Computed values

* NaOCN in R3m: r2SCAN net magnetic moment μ 0.00 Bohr magnetons per atom
* CsK2AsO4 in I-42m: HSE06 calculated minimum vertical gap between the valence and conduction bands 5.24 eV, ρ_calc 3.54 g/cm3, ΔE vs. competing phases 16 meV atom⁻¹